DFT results

Compound, Space group, System, Theory, Remark, Result
Sc2SiSe, Cmcm, -, r2SCAN+rVV10, -, energy of formation -1.40 eV per atom
B1 ScSe, -, -, linear response in r2SCAN, -, electron-phonon coupling λ in r2SCAN 1.46
Bi3InTe4, Pm, -, "Meep, on r2SCAN+rVV10", -, wire-grid extinction ratio at 193 nm 13.4 dB; wire-grid transmittance at 193 nm 24 %
Mg2MnF6, P-31m, -, r2SCAN+U, without scattering by spins, lattice thermal conductivity along a at 300 K by the Boltzmann equation in r2SCAN+U 8.78 W/(m K); lattice thermal conductivity along b at 300 K by the Boltzmann equation in r2SCAN+U 8.78 W/(m K); lattice thermal conductivity along c at 300 K by the Boltzmann equation in r2SCAN+U 6.84 W/(m K); lattice thermal conductivity in its best direction at 300 K by the Boltzmann equation in r2SCAN+U 8.78 W/(m K); mean lattice thermal conductivity with one isotope of each element at 300 K by the Boltzmann equation in r2SCAN+U 8.16 W/(m K)
AcHf2N3, P-3m1, -, r²SCAN, -, energy of formation -1.69 eV per atom
Tm2CuO4, P21/c, -, Boltzmann equation in r2SCAN+U, -, "share of the lattice thermal conductivity that is tunnelling between modes at 300 K by the Boltzmann equation in r2SCAN+U 4.29 %; mean width of the phonons, as a share of their frequency, at 300 K by the Boltzmann equation in r2SCAN+U 1.74 %"
Bi4O5I2(100) slab, P2_1/c, -, r2SCAN+rVV10, -, surface energy 0.30 J/m²
SrSmCoO4, I4mm, -, r2SCAN+U, -, shear modulus 104 GPa; Young's modulus 260 GPa
Sc3Cu4Si4, Immm, -, "r2SCAN, for the best-conducting or the mean polarisation", above a zero of ε1 at 1.13 eV that is too damped to count, energy of the lowest plasmon for the best-conducting or the mean polarisation 16.69 eV
CaTi2SnO6, Pmc2_1, -, r2SCAN+rVV10, -, shear modulus 55 GPa; Young's modulus 146 GPa
cubic Bi2Sn2O7, -, -, r²SCAN, -, density 8.50 g/cm³; energy above competing phases 22 meV/atom; cohesive energy 4.43 eV/atom
ordered Mg0.2Zn0.8O, Cm, temperature: 300, HSE, -, lattice thermal conductivity along c at 300 K by the Boltzmann equation in HSE06 26.45 W/(m K)
TaVC2, R-3m, -, GGA-PBEsol, -, energy of formation -0.57 eV per atom
SrSm2O4, Fd-3m, -, a fit to the RPA's screening (on r2SCAN's bands), -, inverse range of the screening 1.31 Å⁻¹
MgCdSeS, P3m1, -, r2SCAN+rVV10, -, density 4.05 g/cm³; energy above competing phases 64 meV/atom; cohesive energy 3.38 eV/atom
NbMoB, Cmcm, -, r²SCAN, -, energy of formation -0.56 eV per atom